Crystal, Symmetry, Theory, Result
Cs2KMo3F12, R-3m, r2SCAN+U, ⟨q_Bader⟩(Cs) 0.95 e; ⟨q_Bader⟩(K) 0.91 e; ⟨q_Bader⟩(Mo) 2.18 e; ⟨q_Bader⟩(F) -0.78 e
KAg2SbSe4, I-42m, r2SCAN+rVV10, ⟨q_Bader⟩(K) 0.83 e; ⟨q_Bader⟩(Ag) 0.35 e; ⟨q_Bader⟩(Sb) 1.19 e; ⟨q_Bader⟩(Se) -0.68 e
Nd2W3O12, C2/c, r²SCAN, ⟨q_Bader⟩(Nd) 2.35 e; ⟨q_Bader⟩(W) 3.02 e; ⟨q_Bader⟩(O) -1.15 e
LaGdTl6, P4/mmm, r²SCAN, ⟨q_Bader⟩(La) 1.36 e; ⟨q_Bader⟩(Gd) 1.41 e; ⟨q_Bader⟩(Tl) -0.46 e
C24H24Cl6Sb, P-1, r2SCAN+rVV10, ⟨q_Bader⟩(C) -0.02 e; ⟨q_Bader⟩(Sb) 2.38 e; ⟨q_Bader⟩(H) 0.06 e; ⟨q_Bader⟩(Cl) -0.54 e
CsZn4SbO7, P6_3mc, r²SCAN, ⟨q_Bader⟩(Cs) 0.83 e; ⟨q_Bader⟩(Zn) 1.30 e; ⟨q_Bader⟩(Sb) 3.03 e; ⟨q_Bader⟩(O) -1.29 e
CaCd3Br8, R-3m, r2SCAN+rVV10, ⟨q_Bader⟩(Ca) 1.55 e; ⟨q_Bader⟩(Cd) 1.08 e; ⟨q_Bader⟩(Br) -0.60 e
Mo2O3(PO4)2, Pnma, r²SCAN, ⟨q_Bader⟩(Mo) 2.92 e; ⟨q_Bader⟩(P) 3.91 e; ⟨q_Bader⟩(O) -1.24 e
Sr3Ca4Sn4, Immm, r²SCAN, ⟨q_Bader⟩(Sr) 1.34 e; ⟨q_Bader⟩(Ca) 1.30 e; ⟨q_Bader⟩(Sn) -2.30 e
La8IrSe4S3, R-3m, r2SCAN+rVV10, ⟨q_Bader⟩(La) 1.57 e; ⟨q_Bader⟩(Ir) -2.16 e; ⟨q_Bader⟩(Se) -1.44 e; ⟨q_Bader⟩(S) -1.55 e
Y3Rh2Au, P4/mmm, r²SCAN, ⟨q_Bader⟩(Y) 1.65 e; ⟨q_Bader⟩(Rh) -1.71 e; ⟨q_Bader⟩(Au) -1.51 e
Cu2InAlSe4, I-42m, r²SCAN, ⟨q_Bader⟩(Cu) 0.41 e; ⟨q_Bader⟩(In) 1.13 e; ⟨q_Bader⟩(Al) 2.19 e; ⟨q_Bader⟩(Se) -1.04 e
Hg3GaBr, C2, r2SCAN+rVV10, ⟨q_Bader⟩(Hg) -0.02 e; ⟨q_Bader⟩(Ga) 0.63 e; ⟨q_Bader⟩(Br) -0.58 e
MgTaZn2, P4/mmm, r²SCAN, ⟨q_Bader⟩(Mg) 1.53 e; ⟨q_Bader⟩(Ta) 0.54 e; ⟨q_Bader⟩(Zn) -1.04 e
C23H14Br2O, P-1, r2SCAN+rVV10, ⟨q_Bader⟩(C) 0.02 e; ⟨q_Bader⟩(H) 0.07 e; ⟨q_Bader⟩(O) -1.17 e; ⟨q_Bader⟩(Br) -0.09 e
SrY5, Cm, r²SCAN, ⟨q_Bader⟩(Sr) 0.92 e; ⟨q_Bader⟩(Y) -0.18 e